First-principles data

* CHNH2 adsorbed on Rh(111): rev-vdW-DF2 (remark: this method missed its lab check) ΔEf (vs. CH₄(g), NH₃(g), H₂(g)) 0.53 eV